{"compound": "fluorinated monoclinic HfO2(-111), with 18.3 F per nm²", "system": "surface Hf atom (bonded to 3 O and 4 F, and to Cl of the adsorbate; 2.1 Å below the adsorbate-free surface's top heavy atom) beside intact adsorbed AlMe2Cl, coverage 0.76 per nm²", "method": "r²SCAN+rVV10", "remark": "the surface is metastable, as it has a lower form; a bond of the surface opens", "smallest bond length d(Hf–O) [angstrom]": 1.96, "longest Hf–O bond length [angstrom]": 2.33, "smallest bond length d(Hf–F) [angstrom]": 2.05, "longest Hf–F bond length [angstrom]": 2.41, "bond length between surface Hf and adsorbate Cl [angstrom]": 2.66}